| Crystal | Space group | Case | Functional | Remark | Result |
|---|---|---|---|---|---|
| LaPtAs | P6$_3$/mmc | neutral interstitial B, 24-atom supercell, referenced to the pure elements | MACE-MPA-0 (machine-learned potential) | - | formation energy 1.7 eV |
| Al$_2$Ga$_4$AsP$_5$ | P1 | - | GFN1-xTB (tight binding) | - | volume 22 Å³ per atom |
| antiperovskite Sm$_3$AlC | - | neutral vacancy on the C sublattice, supercell of 40 atoms | DFT-HSE06 | - | density of states within about 0.4 eV of the Fermi level 0.631 states/eV per atom; spin polarisation near the Fermi level 6.40 %; net spin moment of the cell 130.9 μB; largest spin moment on one atom 5.625 μB |
| Y3PdIn2Al3 | P-62m | (10-10) surface, 18.5 Å film | r2SCAN+SOC | - | work function 3.5 eV |
| Mg$_2$TaN$_3$ (010) | C2/m | 13.9 Å thin film | DFT-PBEsol | - | electron affinity 4.3 eV |
| LaY$_4$Ag | P4/mmm | - | mBEEF | - | density of states within about 0.2 eV of the Fermi level 1.616 states/eV per atom |
| AgHg2AlSe4 | I-42m | Zn substituting for Hg, 1 in 8 | DFT (LDA) | - | calculated gap between filled and empty levels 0.000 eV |
| BaPb3O4 | Pm | - | r2SCAN+D3(BJ) | doubtful: the cell and its end members may not have kept one structure | energy of mixing from PbO and BaO in the Pbcm structure -36.57 meV/atom |
| W$_3$CoB$_3$ | Cmcm | neutral vacancy on the Co sublattice, 42-atom supercell, referenced to the pure elements | r2SCAN+rVV10 | - | formation energy 1.5 eV |
| Hf3TiRh4Si4 | Pm | - | PET-OMat-S (machine-learned potential) | - | bulk modulus 184 GPa |
| Ba$_2$TiSe$_4$ | - | thin (100)-oriented layer, film thickness ~7 Å, plane indexed on the ordered lattice, S replacing the outermost Se atoms | vdW-DF3-opt1 | doubtful: the smearing may have much effect on the result | electron affinity 4.2 eV |
| NiAg$_2$Cu$_3$Ir | Cm | - | DFT-HSE06 | - | volume 14 Å³ per atom |
| Hf$_2$IrSi$_2$ (100) | P4/mbm | 12.4 Å thin film | DFT-HSE06 | doubtful: it includes the strain energy of another functional's geometry | surface energy 2.2 J/m² |
| MgLaScIn | F$\bar{4}$3m | neutral interstitial O, supercell of 32 atoms | DFT-r2SCAN | - | largest shift of a host atom 0.463 Å |
| Sc2TiRu3Si3 | Cm | Sb substituting for Si (next to 3 Ru, 4 Sc and 2 Ti), 1 in 9 | AM05 | - | density of states within about 0.4 eV of the Fermi level 0.455 states/eV per atom |
| LaRhP (11$\bar{2}$0) | P6$_3$/mmc | 8.2 Å thin film | MS1 | doubtful: it includes the strain energy of another functional's geometry | surface energy 1.3 J/m² |
| dimagnesium silicate (001) | Fddd | 10.8 Å thin film | DFT-HSE06 | - | surface energy 1.2 J/m² |
| InGa$_4$N$_2$As$_3$ (11$\bar{2}$0) | R3m | 5.6 Å thin film | DFT (LDA) | doubtful: it includes the strain energy of another functional's geometry | surface energy 0.5 J/m² |
| Ba$_2$SeTe (010) | Pmmn | 10.2 Å thin film | TASK | - | electron affinity 1.1 eV |
| TiVN | P3m1 | - | DFT-PBEsol | - | formation energy -1.3 eV per atom |
| Hf$_3$Zr$_3$CoSb$_2$ | P$\bar{6}$2m | - | DFT-r2SCAN | - | lattice constant a 7.748 Å; lattice constant c 3.609 Å |
| Cu₂HgSnTe₄ (copper mercury tin telluride) | #121 | Mn on the Hg site, 1 in 4 | DFT-r2SCAN | - | lattice constant a 6.269 Å; lattice constant c 12.27 Å; mean distance from the doped site to its 4 nearest neighbours 2.745 Å; change in volume per atom -0.957 % |
| Mg2Ga2Al3 | C2/m | - | vdW-DF-cx | doubtful: it includes the strain energy of another functional's geometry | formation energy -0.1 eV per atom |
| Ni$_2$AgSn (100) | Ama2 | 8.8 Å thin film | DFT-HSE06 | doubtful: it includes the strain energy of another functional's geometry | surface energy 1.0 J/m² |
| Mg$_4$La$_2$PtCu | Amm2 | - | DFT-HSE06 | - | density of states within about 0.4 eV of the Fermi level 0.473 states/eV per atom |
| MnCo2Al4 | R-3m | Hf substituting for Mn, 1 in 6 | DFT-PBEsol | - | density of states within about 0.4 eV of the Fermi level 0.500 states/eV per atom; spin polarisation near the Fermi level -3.62 %; net spin moment of the cell 3.217 μB; largest spin moment on one atom 2.682 μB |
| In$_3$Se (11$\bar{2}$0) | R$\bar{3}$m | 9.8 Å thin film | vdW-DF3-opt1 | - | work function 4.1 eV |
| B20 ruthenium monosilicide | - | Pt-for-Si substitution, 1-in-16 replacement | LAK | doubtful: it includes the strain energy of another functional's geometry | substitution energy 3.0 eV |
| Mg$_6$S$_5$Se (010) | C2/m | 5.5 Å thin film | DFT-HSE06 | - | calculated smallest direct gap 1.555 eV |
| niobium(II) sulfide | P$\bar{6}$m2 | - | TASK | - | density of states within about 0.4 eV of the Fermi level 0.522 states/eV per atom |
| CaRuBN | P4/nmm | - | PET-OMAD-S (machine-learned potential) | - | volume 13 Å³ per atom |
| La$_2$CuSi | R3m | - | DFT-PBEsol | - | elastic Debye temperature 252.8 K |